Simulation summary

Formula  Symmetry  System  Functional  Result
In2Al4P5Sb  P3m1  neutral Al vacancy (site 1 of 4), 36-atom cell  HSE  calculated E_gap (HOMO-LUMO) 0.000 eV
In2GaAs3  I-4m2  -  r²SCAN  calculated E_gap (HOMO-LUMO) 0.193 eV; calculated largest energy gap near the Fermi level 0.220 eV
ZrVO4  P2/c  -  PBE0  calculated E_gap (HOMO-LUMO) 3.150 eV; highest spin moment of any atom 0.833 μB
Li2MgMnF6  R3  substitutional Pt impurity at the Li site (Pt_Li) (site 1 of 2), on 1 of 8 sublattice sites  HSE  calculated E_gap (HOMO-LUMO) 2.523 eV; total magnetization of the cell 21 μB; highest spin moment of any atom 4.645 μB
Hg3S2Se  Cm  -  r²SCAN+SOC  calculated E_gap (HOMO-LUMO) 0.000 eV
ordered Mg0.25Cd0.75Se0.75Te0.25  P3m1  substitutional Br impurity at the Se site (Br_Se) (site 3 of 3), on 1 of 12 sublattice sites  GGA-PBEsol  calculated E_gap (HOMO-LUMO) 0.000 eV
Ga3As2Sb  P31m  substitutional Te impurity at the As site (Te_As) (site 2 of 2), on 1 of 12 sublattice sites  r²SCAN  calculated E_gap (HOMO-LUMO) 0.000 eV
In2Ga5As6Sb  Cm  -  WC  calculated E_gap (HOMO-LUMO) 0.000 eV
ZrPdSi  Pnma  substitutional As impurity at the Si site (As_Si), on 1 of 8 sublattice sites  HSE  calculated E_gap (HOMO-LUMO) 0.000 eV
TiPtSi  Pnma  neutral Si-on-Pt antisite, 24-atom cell  HSE  calculated E_gap (HOMO-LUMO) 0.000 eV
ZrSHCl  R3m  neutral Cl vacancy, 28-atom cell  DD-RSH-CAM  calculated E_gap (HOMO-LUMO) 1.131 eV; total magnetization of the cell 1 μB; highest spin moment of any atom 0.139 μB
Rb6HgS4  P6_3mc  substitutional P impurity at the S site (P_S) (8-fold site), on 1 of 16 sublattice sites  DD-RSH-CAM  calculated E_gap (HOMO-LUMO) 2.501 eV; total magnetization of the cell 1 μB; highest spin moment of any atom 0.342 μB
Sn3PtS6Te2  Cm  -  GGA-PBEsol  calculated E_gap (HOMO-LUMO) 0.079 eV
Ca3UO6  R-3  neutral U vacancy (V_U) (site 1 of 2), 40 atoms per supercell  CAM-B3LYP  calculated E_gap (HOMO-LUMO) 6.092 eV; total magnetization of the cell 6 μB; highest spin moment of any atom 0.835 μB
Ga5AlAsSb5  Pm  -  PBEsol+D3(BJ)  calculated E_gap (HOMO-LUMO) 0.019 eV
HfVO4  C2/m  substitutional N impurity at the O site (N_O) (site 1 of 4), on 1 of 24 sublattice sites  HSE12  calculated E_gap (HOMO-LUMO) 3.803 eV; total magnetization of the cell 5 μB; highest spin moment of any atom 0.797 μB